surface-fluorinated monoclinic HfO$_{2}$(-111) (F areal density 18.3 nm⁻²), recoil ejection of HfF from the surface, kick along the outward normal to the group HfF as a whole, which has 4 Hf-O and 4 Hf-F bonds to the surface and whose Hf lies 2.02 Å below the highest atom, 1.31 nm² cell at 0 K, one trajectory after a recoil of 12.42 eV, the departing fragment being the kicked atoms with any ligands that hung on them, less any that have broken away by r2SCAN molecular dynamics (remark: may be off, as the trajectory didn't conserve energy well) => vertical rise of the escaping fragment at 139.06 fs 3.54 Å, vertical rise of the escaping fragment at 168.37 fs 4.03 Å, vertical rise of the escaping fragment at 198.37 fs 4.55 Å, vertical rise of the escaping fragment at 225.37 fs 5.02 Å, vertical rise of the escaping fragment at 258.37 fs 5.54 Å, vertical rise of the escaping fragment at 292.86 fs 6.02 Å
initially bare wurtzite ZnO(10-10), then modified (O replaced by 2 Cl: 0.7 per nm²), recoil ejection of ZnCl from the surface, kick along the outward normal to the group ZnCl as a whole with ligands that it shared with its neighbours, which has 2 Zn-O, 1 Zn-Cl and 1 Cl-Zn bonds to the surface and whose Zn lies 1.71 Å below the highest atom, 1.34 nm² cell at 0 K, one trajectory after a recoil of 7.225 eV, the departing fragment being the kicked atoms with any ligands that hung on them, less any that have broken away by r2SCAN molecular dynamics (remark: may be off, as the trajectory didn't conserve energy well) => vertical rise of the escaping fragment at 15.16 fs 0.55 Å, vertical rise of the escaping fragment at 31.61 fs 1.07 Å, vertical rise of the escaping fragment at 49.61 fs 1.56 Å, vertical rise of the escaping fragment at 70.61 fs 2.01 Å, vertical rise of the escaping fragment at 103.6 fs 2.52 Å, vertical rise of the escaping fragment at 157.6 fs 3.01 Å
(100) surface of molybdenum, initially bare, with 1.3 nitrogen atoms added per square nanometer, recoil ejection of MoN from the surface, kick along the outward normal to the group MoN as a whole with ligands that it shared with its neighbours, which has 9 Mo-Mo and 4 N-Mo bonds to the surface and whose Mo lies 0.60 Å below the highest atom, 0.79 nm² cell at 0 K, one trajectory after a recoil of 8.047 eV, the departing fragment being the kicked atoms with any ligands that hung on them, less any that have broken away by r2SCAN molecular dynamics => vertical rise of the escaping fragment at 190.84 fs 3.50 Å, vertical rise of the escaping fragment at 202.06 fs 4.12 Å